DFT results

| Crystal | System | Functional | Remark | Transition-state energy relative to that on the clean surface, both referenced to the gas phase [eV] |
|---|---|---|---|---|
| reaction Ru(cymene)(chd)* + O* → Ru(cymene)* + cyclo[CH(O)CH2CH2CHCHCH]* on Ru(10-15) precovered with 5.9 O per nm² | 1.69 nm² cell, chd: 1,3-cyclohexadiene, cymene: p-cymene | optB88-vdW//rev-vdW-DF2 | the same calculation in rev-vdW-DF2 missed its lab check on clean surfaces' barriers; the barrier may be far too high, as the path may not begin at the reactant's lowest pose; the layer rearranges into a higher form than its reference, and a lower one may exist; the search may have missed a lower arrangement of the layer; a lower path, on which other bonds change too, may exist; the clean surface was searched harder than the layer; an earlier saddle may be higher; the clean surface's cell may differ in width; the clean surface's value is doubtful | 3.43 |
| formation of CH<sub>3</sub>CHI* and H* from CH<sub>3</sub>CH<sub>2</sub>I* on the Mo(110) slab with Cp preadsorbed at a surface density of 2.3 nm⁻² | 1.75 nm² cell | rev-vdW-DF2 | this method missed its lab check on clean surfaces' barriers; the clean surface's value is doubtful; only an estimate, as no saddle converged; a reactant or product has no intact minimum; the clean surface's cell may differ in width; further bonds break past the saddle | 0.06 |